Computed values

At the PBE level, a neutral S-on-Au antisite defect in LiAuS in No. 70 (24-atom cell) shows a mean outward relaxation of the nearest neighbours around the defect of 0.190 Å and a maximum host-atom displacement of 1.068 Å.

At the LDA level, a nanosheet of ordered InSe0.5S0.5 in No. 164 (1 layer) shows a mh* (harmonic average over directions) of 3.849 mₑ.

According to LDA, Pb substituting for Al in AlP in No. 119 (under -0.8% of biaxial strain in the (001) plane, 6.25% Pb) (remark: doubtful: the moment doesn't fit the electron count, so bands are partly filled on this k-mesh) has a M_tot per cell of 0.884 μB and a largest local magnetic moment (spin contribution) of 0.098 μB.

According to PBEsol, a (11-20)-oriented surface of Ge2SbAuTe5 in No. 156 (8.5 Å film) has a work function Φ of 4.59 eV.